Simulation summary

compound, space group, system, method, remark, ionization energy [eV]
monoclinic ordered ZnS0.5Se0.25Te0.25 (010) surface, Cm, 8.1 Å thick film, DFT (LDA), -, 5.80
zinc-blende scandium nitride (110) surface, -, 5.1 Å thick film, r²SCAN+rVV10, -, 3.61
ordered BiSbSe1.5Te1.5, -, "neutral selenium vacancy defect (next to 3 Bi and 3 Sb) in a sheet, 20 atoms per supercell", DFT (PBE), -, 5.13
GeSiO4, Cmmm, "(010) surface, 9.3 Å film", DFT (LDA), -, 7.88
monoclinic BiSbSe3, Cm, "2D form, 2L", PBE+D3, doubtful, 5.51
monoclinic Al2Si2O7 (001) surface, C2/c, 4.4 Å thick film, DFT (PBE), -, 6.27
defect stannite zinc thiogallate (101) surface, -, 18.6 Å thick film, DFT (PBEsol), -, 6.28
Pb3S2Se, C2/m, "(100) surface, 12.9 Å film", DFT (PBE), -, 4.60